Computed values

Q: What does DFT (PBEsol) give for Co3Pd2Ge2Si3 (Cmmm) (at p = 2 GPa)?
A: The length of lattice vector a is 3.831 Å, the cell parameter along the b axis is 25.57 Å, the c lattice constant is 2.628 Å, the density ρ is 7.987 g/cc, the mean distance to the closest neighbouring atom is 2.377 Å and the shortest Ge nearest-neighbour distance is 2.360 Å.

Task: estimate the PBE+D3(BJ) result for Li5BiO (F-43m) (at p = 8 GPa).
Answer: orientationally averaged effective hole mass (harmonic average) 0.207 m0

Task: estimate the r2SCAN meta-GGA result for TaRuS4 (P21/c) (at p = 5 GPa).
Answer: longest Ta bond length in the first coordination shell 2.472 Å and (V − V0)/V0 -3.256 %

Task: estimate the DFT (PBEsol) result for antifluorite rubidium(I) oxide.
Answer: polycrystalline Poisson's ratio ν (Hill average) 0.337